First-principles data

compound  space group  case  method  remark  ΔH relative to P42/mmc [meV/atom]
TiF  P63/mmc  at 10 GPa  GGA-PBE  doubtful: it includes the strain energy of another functional's geometry  83.98